Calculated properties

r²SCAN gives TiIrGa in P-62m an average QTAIM atomic volume of Ti of 9.7 Å^3, an average QTAIM atomic volume of Ir of 21.9 Å^3 and an average QTAIM atomic volume of Ga of 13.4 Å^3.

r²SCAN gives Ni3Pd13 in Amm2 a magnetic moment of 0.46 μ_B/atom.

r²SCAN predicts that Zr6GaBi in Pm-3 has an occupation n_6s per Bi atom of 1.5, a bismuth 6s band centre (filled states only, Fermi level at zero) of -11.97 eV, an occupation n_6p per Bi atom of 3.5 and a bismuth 6p band centre (filled states only, Fermi level at zero) of -3.84 eV.

r²SCAN gives CrMnGaC in P-3m1 (remark: metallic, and in good metals electrons carry most of the heat) a B/G of 1.38, a longitudinal sound velocity vL of 6.63 km/s, a transverse sound velocity of 4.02 km/s, a Debye velocity of 4.45 km/s, a Debye temperature TD of 590 K and a minimum lattice contribution to the thermal conductivity of 1.6 W m⁻¹ K⁻¹.

r²SCAN predicts that Mg2H3F in Cmcm has a mean atomic volume of 10.3 Å³/atom.

r²SCAN gives Sc4OsCl4 in C2/c a compression modulus of 54 GPa.

r²SCAN gives Li4RhHfO6 in C2 a mean atomic volume of 9.4 Å³/atom.

r²SCAN+rVV10 gives BaZrS3 in P63/mmc a mean atomic volume of 25.3 Å³/atom.

r²SCAN+rVV10 predicts that Ba2GaSbN in P21/m has an E_f of -0.90 eV atom⁻¹.

r²SCAN+U predicts that KMnMo2O8 in P-1 has a magnetic moment of 0.00 μ_B/atom.

r²SCAN gives CaIrGaAl in Cmc21 an occupation n_3p per Al atom of 2.2 and an aluminum 3p band centre (filled states only, Fermi level at zero) of -3.16 eV.

r²SCAN+rVV10 gives C16H10BrF3N2O in P-1 a Vzz at the O nucleus of -17.5 ×10²¹ V/m², an EFG asymmetry (O) of 0.22, a modulus of the oxygen nuclear quadrupole coupling e²Qq/h of 10.8 MHz, a highest O NQR frequency of 3.21 MHz, a Vzz at the Br nucleus of 73.5 ×10²¹ V/m² and an EFG asymmetry (Br) of 0.12.